At the r2SCAN meta-GGA level, La$_6$MoSe$_{12}$ [#148] (remark: doubtful: the gap is so narrow that the bands may be inverted) shows a harmonic mean of the directional hole effective masses of 0.770 m0.
According to HISS, ScRuGe [P-62m] has a calculated bandgap of 0.00 eV.
At the r2SCAN meta-GGA level, MnCoNiCd [F-43m] shows an E$_{form}$ of 0.06 eV atom⁻¹.
At the SevenNet-l3i5 (machine-learned potential) level, In3AlAs2Sb2 [Cmm2] (-1% uniaxial strain along [010]) shows an energy difference ΔE with respect to the unstrained lattice of 0.533 meV/atom and an axial stress under uniaxial loading (tensile positive) of -0.544 GPa.
According to r2SCAN meta-GGA, TiSTe [P-6m2] (at 1.5 GPa) has a net magnetic moment μ of 0.02 μ_B/atom.
According to rMS-RPBEl, BaCu$_2$Al [#12] (remark: doubtful: the k-mesh, or the interpolation on it, may be too coarse) has an electronic density of states near the Fermi level (within about 0.4 eV) of 0.604 states/eV per atom.
According to MACE-MPA-0 (machine-learned potential), Ba$_2$Zn$_4$Bi$_3$P [#21] (remark: doubtful: it relaxed to a cell whose proportions differ from the given one's by over 8%) has a G$_{VRH}$ of 10.91 GPa, a Hill-averaged Young's modulus of 30.27 GPa, a highest Γ-point phonon frequency of the simulation cell of 175.3 cm-1, an excess enthalpy over a mechanical mixture of I4/mmm BaZn$_2$Bi$_2$ and I4/mmm BaZn$_2$P$_2$ of 26.29 meV/atom, a polycrystalline Poisson's ratio ν (Hill average) of 0.387 and a polycrystalline P-wave velocity of 2.831 km s⁻¹.
At the HISS level, Nb2CrMn [Fm-3m] (-2% uniaxial strain along [001]) (remark: without LO-TO splitting) shows a highest Γ-point phonon frequency of 313 cm-1.
At the vdW-DF-cx level, Hf$_3$Si$_2$ [#127] (biaxially strained by +1% in the (001) plane) shows an electronic density of states near the Fermi level (within about 0.2 eV) of 0.700 states/eV per atom, an energy difference ΔE with respect to the unstrained lattice of 2.484 meV/atom and a mean in-plane stress σ$_∥$ (positive = tensile) of 2.275 GPa.
At the DFT (PBEsol) level, KCuCl$_2$ [#166] (+2% biaxial strain parallel to (0001), zero out-of-plane strain) shows a calculated bandgap of 3.10 eV.
According to BLYP, TiCuGe [P4/nmm] has an electronic density of states near the Fermi level (within about 0.2 eV) of 0.514 states/eV per atom.
According to HISS, Sc$_4$ZrTi$_3$In$_4$ [#12] (remark: doubtful: the cell isn't fully relaxed) has an electronic density of states near the Fermi level (within about 0.4 eV) of 0.285 states/eV per atom, a spin polarization near E$_F$ of 16.02 %, a largest local magnetic moment (spin contribution) of 1.948 Bohr magnetons and an excess enthalpy over a mechanical mixture of P63/mmc ScZrIn and P63/mmc ScTiIn of -6.299 meV/atom.